When GeS2 (space group P3121) (+1.5% biaxial strain in the (0001) plane, other dimensions held) is calculated with HISS (remark: without LO-TO splitting), the ω_max(Γ) is 439 cm⁻¹.

We ran MVS on InAl2P3 (space group P3m1, #156) (at p = 1 GPa) and found that its computed bandgap is 1.78 eV.

We ran LDA on Ta2WSiC4 (space group P3m1) (-0.8% biaxial strain in the (0001) plane) and found that its volume is 12.4 Å³ per atom.

When SrScIn (space group P4/nmm, #129) is calculated with rev-vdW-DF2, the volume is 32.0 Å³ per atom.

We ran PBEsol on Cu3AsSe3S (space group R3m, #160) (remark: without LO-TO splitting) and found that its ω_max(Γ) is 310 cm⁻¹.

When LiFeF4 (space group Cmmm) is calculated with PBEsol, the G_H is 31.31 GPa, the Hill Young's modulus E_H is 79.52 GPa, the highest spin magnetic moment among all atomic sites is 3.913 Bohr magnetons, the Poisson's ratio (Voigt–Reuss–Hill average) is 0.270, the polycrystalline longitudinal sound velocity is 5.313 km/s and the isotropic aggregate V_S is 2.983 km/s.

When MnTe (space group Cmc21, #36) (+2.4% biaxial strain parallel to (100), zero out-of-plane strain) is calculated with LDA, the total magnetic moment per atom is 0.00 μB/atom.

When CaRh2TlPb (space group I4mm, #107) (at p = 5 GPa) is calculated with SevenNet-0 (machine-learned potential) (remark: doubtful: it relaxed to a cell whose proportions differ from the given one's by over 8%; without LO-TO splitting), the ω_max(Γ) is 209 cm⁻¹.